Computed values

Crystal & Space group & Method & Result \\
\hline
BaRu$_{2}$Ge$_{2}$ & I4/mmm & r2SCAN & interband contribution to ε$_{2}$ at 0.5 eV 39; interband contribution to ε$_{2}$ at 0.75 eV 24; interband contribution to ε$_{2}$ at 1 eV 15; interband contribution to ε$_{2}$ at 1.25 eV 11; interband contribution to ε$_{2}$ at 1.5 eV 14; interband contribution to ε$_{2}$ at 2 eV 12 \\
La$_{4}$ScZn$_{5}$ & P4/mmm & r2SCAN & reflectance at 450 nm 64 %; reflectance at 550 nm 60 %; reflectance at 633 nm 59 %; reflectance at 650 nm 59 % \\
Hf$_{4}$PTe$_{5}$ & C2/m & r2SCAN+rVV10 & intraband plasma frequency 2.23 eV; RMS Fermi velocity 4.27 ×10⁵ m/s; ρλ 44.5 ×10⁻¹⁶ Ω m²; ħω_p,min 1.07 eV; largest intraband plasma frequency 3.30 eV; ρλ product along the best axis 20.6 ×10⁻¹⁶ Ω m² \\
SrCaSn$_{2}$O$_{6}$ & Pmc2$_{1}$ & r2SCAN + SOC & magnitude of the valence-band spin splitting 0.00 meV; SOC-induced conduction-band spin splitting 0.00 meV \\
CuSb$_{2}$Xe$_{2}$F$_{16}$ & P2$_{1}$/c & r2SCAN+rVV10 & magnetic moment per atom 0.05 μB per atom \\
C$_{8}$H$_{12}$CaN$_{2}$O$_{8}$ & P2$_{1}$/c & r2SCAN+rVV10 & elastic constant C$_{46}$ -1.5 GPa \\
CsMgMn$_{2}$I$_{8}$ & R-3 & r2SCAN+U+rVV10 & magnetic moment per atom 0.75 μB per atom \\
LaIr2B2N & I4/mmm & r2SCAN & unscreened free-electron (Drude) plasma energy 3.67 eV; minimum unscreened plasma energy over polarizations 3.57 eV; lowest bulk plasmon energy 17.98 eV; fraction of incident sunlight absorbed by an opaque specimen 55 %; T$_{vis}$ of a 10 nm film 30 %; width of the hyperbolic region 0.00 eV \\